Within r2SCAN+rVV10, a short-circuited TiN(111)/Hf0.5Zr0.5O2(001)/TiN(111) capacitor with a polar Pca2_1 film and Ti-terminated electrodes (8 cation planes thick, ordered alloy, rock-salt TiN strained to fit the film, abrupt single-domain model, polarization counted from cubic fluorite, with 1/2 O removed for each outermost cation at its top interface, polarized away from the top interface, planes counted from the interface that the polarization points away from) (remark: not checked against measurements; the film became distorted at an interface) is found to have an out-of-plane polar cation-anion offset in cation plane 2 of 0.24 Å, an out-of-plane polar cation-anion offset in cation plane 3 of 0.25 Å, an out-of-plane polar cation-anion offset in cation plane 4 of 0.25 Å, an out-of-plane polar cation-anion offset in cation plane 5 of 0.25 Å, an out-of-plane polar cation-anion offset in cation plane 6 of 0.25 Å and an out-of-plane polar cation-anion offset in cation plane 7 of 0.17 Å.
Within r2SCAN+rVV10, a zero-bias MIM junction of FE Hf0.5Zr0.5O2(001) (Pca2_1) with Mo(110) on both sides (8 cation planes thick, ordered alloy, bcc Mo strained to fit the film, abrupt single-domain model, polarization counted from cubic fluorite, polarized from bottom to top, with one O vacancy between cation planes 3 and 4 from the bottom, on a site that is fourfold in the bulk, one per 79 Å², neutral cell, planes counted from the interface that the polarization points away from) (remark: not checked against measurements) is found to have an out-of-plane polar cation-anion offset in cation plane 2 of 0.27 Å, an out-of-plane polar cation-anion offset in cation plane 3 of 0.28 Å, an out-of-plane polar cation-anion offset in cation plane 4 of 0.29 Å, an out-of-plane polar cation-anion offset in cation plane 5 of 0.29 Å, an out-of-plane polar cation-anion offset in cation plane 6 of 0.29 Å and an out-of-plane polar cation-anion offset in cation plane 7 of 0.29 Å.